First-principles data

(001)-oriented IrSi contact on (111)-oriented silicon, with antimony substituted for silicon at the interface, areal density 1.3 × 10¹⁴ cm⁻² by DFT-HSE06 (remark: an idealized interface; the same calculation in r2SCAN failed its lab check) -> Schottky barrier height for electrons 0.30 eV, valence-band Schottky barrier 0.85 eV